Simulation summary

## Ga₃In₂P₄Sb [R3m, No. 160]
PET-MAD-S 1.6 (machine-learned potential) results
average volume per atom: 24.1 A^3/atom